DFT results

[r2SCAN+rVV10] LaNb7O19 (P321): density ρ = 5.37 g cm⁻³, ΔE vs. competing phases = 2 meV/atom, crystal binding energy relative to isolated atoms = 6.97 eV/atom
[r2SCAN] Mn4Fe2Ga3 (I4/mmm): density ρ = 7.27 g cm⁻³, ΔE vs. competing phases = 83 meV/atom, crystal binding energy relative to isolated atoms = 3.51 eV/atom, DOS at EF = 0.47 per eV per atom
[r2SCAN] CoAsS (Pmn21): density ρ = 6.25 g cm⁻³, ΔE vs. competing phases = -65 meV/atom, crystal binding energy relative to isolated atoms = 4.00 eV/atom [experimental value: CoAsS (cobaltite, Pca21): density = 6.3 g/cm³ (given as specific gravity)]
[r2SCAN] CuCo4InSe8 (F-43m): density ρ = 6.52 g cm⁻³, ΔE vs. competing phases = 29 meV/atom, crystal binding energy relative to isolated atoms = 3.63 eV/atom
[r2SCAN] MgMn6Ge6 (Cmmm): density ρ = 6.69 g cm⁻³, ΔE vs. competing phases = 57 meV/atom, crystal binding energy relative to isolated atoms = 3.54 eV/atom, DOS at EF = 0.37 per eV per atom
[r2SCAN] Ir6Al2B (Fm-3m): density ρ = 16.60 g cm⁻³, ΔE vs. competing phases = 87 meV/atom, crystal binding energy relative to isolated atoms = 6.68 eV/atom, DOS at EF = 0.45 per eV per atom
[r2SCAN] La3NiGa (Pmc21): density ρ = 6.67 g cm⁻³, ΔE vs. competing phases = 36 meV/atom, crystal binding energy relative to isolated atoms = 4.23 eV/atom, DOS at EF = 1.04 per eV per atom
[r2SCAN] monoclinic SrBiO3: density ρ = 7.39 g cm⁻³, ΔE vs. competing phases = -3 meV/atom, crystal binding energy relative to isolated atoms = 4.52 eV/atom
[rev-vdW-DF2] IrTe6I3 (R-3c): density ρ = 6.45 g cm⁻³, ΔE vs. competing phases = -15 meV/atom
[r2SCAN] Sc2PS (R-3m): density ρ = 3.47 g cm⁻³, ΔE vs. competing phases = -4 meV/atom, crystal binding energy relative to isolated atoms = 5.56 eV/atom, DOS at EF = 0.37 per eV per atom
[r2SCAN+rVV10] gamma-BaAlF5: density ρ = 4.69 g cm⁻³, ΔE vs. competing phases = 10 meV/atom, crystal binding energy relative to isolated atoms = 5.59 eV/atom [experimental value: BaAlF5 (α, orthorhombic, P212121): density = 4.53 g/cm³ (powder)]
[r2SCAN] Zr3ON (C2/m): density ρ = 6.99 g cm⁻³, ΔE vs. competing phases = 91 meV/atom, crystal binding energy relative to isolated atoms = 6.84 eV/atom, DOS at EF = 0.47 per eV per atom